DFT results

- cubic LiLaRhSb (lithium lanthanum rhodium antimonide) (F-43m, cubic): DFT (LDA) heat of formation -0.81 eV per atom
- cubic ReSi (rhenium silicide) (P2<sub>1</sub>3, cubic): DFT-r2SCAN heat of formation -0.29 eV per atom; vs measured: formation enthalpy -10.2 kcal/mol (cubic)
- rhombohedral intermetallic BaRh<sub>2</sub>Cd (R-3m, rhombohedral): DFT-PBEsol heat of formation -0.13 eV per atom
- LaCu4In (F-43m): MS-PBEl (remark: doubtful: it includes the strain energy of another functional's geometry) heat of formation -0.23 eV per atom
- triclinic Sn<sub>2</sub>Ge<sub>4</sub>Si<sub>3</sub>C<sub>3</sub> (P1, triclinic): DFT-HSE06 heat of formation 0.64 eV per atom
- orthorhombic BaCaZnAs<sub>2</sub> (barium calcium zinc arsenide) (Cmc2<sub>1</sub>, orthorhombic): mBEEF (remark: doubtful: it includes the strain energy of another functional's geometry) heat of formation -1.12 eV per atom
- monoclinic SrGe<sub>2</sub>I<sub>6</sub> (C2/m, monoclinic): rVV10 heat of formation -1.15 eV per atom
- Al4Se3SCl4 (P1): revTPSS (remark: doubtful: it includes the strain energy of another functional's geometry) heat of formation -1.21 eV per atom
- monoclinic intermetallic Pt<sub>2</sub>CoNi (C2/m, monoclinic): DFT-r2SCAN heat of formation -0.09 eV per atom
- tetragonal intermetallic Ir<sub>2</sub>CuAl (P4/mmm, tetragonal): PET-OMAD-S (machine-learned potential) heat of formation -0.35 eV per atom
- orthorhombic Sr<sub>2</sub>AgAuCu<sub>2</sub>Si<sub>4</sub> (C222, orthorhombic): r2SCAN+rVV10 heat of formation -0.39 eV per atom
- monoclinic Ni<sub>4</sub>LiSb (nickel lithium antimonide) (C2/m, monoclinic): DFT-HSE06 heat of formation -0.12 eV per atom
- monoclinic InAl<sub>3</sub>As<sub>3</sub>P (Pm, monoclinic): DFT-r2SCAN heat of formation -0.57 eV per atom
- orthorhombic Sc<sub>2</sub>SSe<sub>2</sub> (Immm, orthorhombic): MS2 (remark: doubtful: it includes the strain energy of another functional's geometry) heat of formation -1.89 eV per atom
- rhombohedral CuSc<sub>2</sub>O (copper scandium oxide) (R3m, rhombohedral): DFT-PBEsol heat of formation -1.48 eV per atom
- orthorhombic Mg<sub>2</sub>Cd<sub>2</sub>HgSe<sub>5</sub> (magnesium cadmium mercury selenide) (Imm2, orthorhombic): r2SCAN+SOC heat of formation -0.94 eV per atom
- tetragonal intermetallic NbZn (P4/mmm, tetragonal): DFT-HSE06 heat of formation -0.09 eV per atom
- orthorhombic intermetallic ScZnGaAl (Pmmm, orthorhombic): AM05 heat of formation -0.48 eV per atom
- monoclinic AgGeSeS<sub>2</sub> (C2/m, monoclinic): HSE06+D3(BJ) heat of formation -0.21 eV per atom
- Al6LuY (P-6m2): PET-OMat-S (machine-learned potential) heat of formation -0.40 eV per atom
- orthorhombic V<sub>2</sub>PdSi<sub>2</sub> (vanadium palladium silicide) (Immm, orthorhombic): RPA@r2SCAN heat of formation -0.41 eV per atom
- monoclinic MgH<sub>4</sub>O<sub>2</sub>BrCl (Cm, monoclinic): DFT-PBEsol heat of formation -1.37 eV per atom
- rhombohedral intermetallic Na<sub>2</sub>IrNi (R3m, rhombohedral): vdW-DF2 heat of formation 0.04 eV per atom
- tetragonal intermetallic IrNi<sub>4</sub>Zn<sub>5</sub> (P4/mmm, tetragonal): DFT-r2SCAN heat of formation -0.24 eV per atom
- TaAuCo (P63/mmc): DFT-HSE06 heat of formation 0.26 eV per atom
- tetragonal ordered Ba<sub>0.5</sub>Ca<sub>0.5</sub>F<sub>2</sub> (I4<sub>1</sub>/amd, tetragonal): optB86b-vdW (remark: doubtful: it includes the strain energy of another functional's geometry) heat of formation -4.05 eV per atom
- monoclinic Tl<sub>2</sub>SnPbTe<sub>3</sub> (thallium tin lead telluride) (Cm, monoclinic): DFT-r2SCAN heat of formation -0.34 eV per atom
- SnS2 (Fd-3m): DFT-PBEsol heat of formation -0.44 eV per atom; vs measured: SnS2 (berndtite, P-3m1): formation enthalpy -36.7 kcal/mol
- rhombohedral Ge<sub>2</sub>Sn<sub>2</sub>S<sub>3</sub>Se (R3m, rhombohedral): PET-OMAD-S (machine-learned potential) heat of formation -0.35 eV per atom
- cubic intermetallic K<sub>2</sub>NaBi (F-43m, cubic): DFT-r2SCAN heat of formation -0.50 eV per atom
- KNaTl2O2 (Cm): DFT-HSE06 heat of formation -0.90 eV per atom
- monoclinic In<sub>3</sub>GaP<sub>2</sub>As<sub>2</sub> (Cm, monoclinic): rSCAN (remark: doubtful: it includes the strain energy of another functional's geometry) heat of formation -0.39 eV per atom